First-principles data

At the DFT (PBEsol) level, L12 PdAu3 shows a room-temperature resistivity of 2.5 uOhm cm.